Calculated properties

Crystal; Method; Remark; Result
amorphous In39Sn38Ga23 oxide; DFT (r2SCAN); a learned potential made the glass; static k value 15.2
glassy (SiO2)0.54(MgO)0.46; a learned potential; -; "specific mass 2.578 g/cm^3; number density 77.36 atoms/nm³; mean coordination number (CN) of cations 4.332"
glassy (ZnO)0.717(In2O3)0.156(SnO2)0.127; DFT (r2SCAN); a learned potential made the glass; static k value 14.7
glassy (La2O3)0.887(ZrO2)0.113; DFT (r2SCAN); a learned potential made the glass; static k value 25.7
glassy Ge27As15Se58; DFT (r2SCAN); a learned potential made the glass; static k value 9.63
amorphous Ta64Ti36 oxide; DFT (r2SCAN); a learned potential made the glass; static k value 22.8
glassy (ZrO2)0.76(HfO2)0.12(TiO2)0.12; r2SCAN with HSE06's shift; a learned potential made the glass; "computed Tauc bandgap Eg 4.59 eV; index of refraction at 633 nm 2.191"
amorphous Si75Ba15Al10 oxynitride with 16% N; DFT (r2SCAN); a learned potential made the glass; static k value 6.72
glassy Si0.68B0.27Zr0.05O0.59N0.85; r2SCAN+rVV10; a learned potential made the glass; "gravimetric density 2.822 g/cm^3; Young modulus 155 GPa; cation coordination number (mean) 3.80; mean bond distance 1.676 Å; formation energy per atom -1.70 eV per atom"
glassy Ge42As13Te45; r2SCAN+rVV10; a learned potential made the glass; "gravimetric density 5.387 g/cm^3; Young modulus 29.0 GPa; mean number of nearest neighbours 2.99; mean bond distance 2.635 Å; formation energy per atom 0.0735 eV per atom"
glassy As7Se93; DFT (r2SCAN); a learned potential made the glass; static k value 8.38
glassy Si21Te79; r2SCAN with HSE06's shift; "a learned potential made the glass; this method failed a lab check: Tauc gap, between like materials"; computed Tauc bandgap Eg 0.889 eV
glassy (TiO2)0.75(Ta2O5)0.131(Nb2O5)0.119; r2SCAN+rVV10; a learned potential made the glass; "gravimetric density 5.061 g/cm^3; Young modulus 107 GPa; cation coordination number (mean) 5.55; mean bond distance 1.939 Å; formation energy per atom -3.15 eV per atom"
glassy Ga29Ge40Te31; r2SCAN with HSE06's shift; a learned potential made the glass; index of refraction at 1550 nm 4.307
glassy (GeO2)0.59(BaO)0.41; r2SCAN with HSE06's shift; a learned potential made the glass; "computed Tauc bandgap Eg 4.69 eV; index of refraction at 633 nm 1.764"
glassy (Nb2O5)0.235(TeO2)0.765; r2SCAN+rVV10; a learned potential made the glass; "gravimetric density 5.056 g/cm^3; Young modulus 53.9 GPa; cation coordination number (mean) 4.62; mean bond distance 1.963 Å; formation energy per atom -1.83 eV per atom"
glassy (ZrO2)0.667(Ta2O5)0.187(Nb2O5)0.147; DFT (r2SCAN); a learned potential made the glass; static k value 22.0
glassy (In2O3)0.67(Ga2O3)0.17(Al2O3)0.16; DFT (r2SCAN); a learned potential made the glass; static k value 13.6
glassy (SnO2)0.751(ZnO)0.19(Ga2O3)0.058; DFT (r2SCAN); a learned potential made the glass; static k value 14.2
glassy Ge43Se57; r2SCAN+rVV10; a learned potential made the glass; "gravimetric density 4.590 g/cm^3; Young modulus 24.7 GPa; mean number of nearest neighbours 2.84; mean bond distance 2.448 Å; formation energy per atom -0.162 eV per atom"
glassy Ge15As35Se50; r2SCAN with HSE06's shift; "a learned potential made the glass; this method failed a lab check: Tauc gap, between like materials"; computed Tauc bandgap Eg 1.40 eV
glassy (SiO2)0.71(Y2O3)0.258(B2O3)0.032; r2SCAN with HSE06's shift; a learned potential made the glass; "computed Tauc bandgap Eg 6.35 eV; index of refraction at 633 nm 1.702"
glassy (Ta2O5)0.57(Ga2O3)0.34(La2O3)0.09; r2SCAN+rVV10; a learned potential made the glass; "gravimetric density 6.644 g/cm^3; Young modulus 81.3 GPa; cation coordination number (mean) 5.31; mean bond distance 1.997 Å; formation energy per atom -2.80 eV per atom"
glassy Sn6As30Te16Se48; r2SCAN with HSE06's shift; a learned potential made the glass; index of refraction at 1550 nm 3.173